Calculated properties

Formula  Case  Functional  Remark  Result
bare (110) face of NiAl  Ru atom (in a molecule with no bond to the surface; bonded to 10 C) of intact adsorbed Ru(EtCp)2, θ = 1.08 nm⁻²  r2SCAN ΔSCF on r2SCAN+rVV10 geometries  not checked against measurements; less sure for a transition metal in a compound  initial-state part of the Ru 3d5/2 shift (relative to Ru bonded to 10 C in gaseous Ru(EtCp)2, after adding the adsorbate-free surface's work function) 0.69 eV
bare (100) face of TiN  (cyclopentadienyl)tris(dimethylamido)hafnium adsorbed, A = 1.16 nm², P = 10 Pa  transition-state theory on r2SCAN+rVV10  not checked against measurements; crowded by its periodic images  common logarithm of the fraction of sites occupied by the intact molecule at equilibrium at 250 °C, disregarding reactions -0.2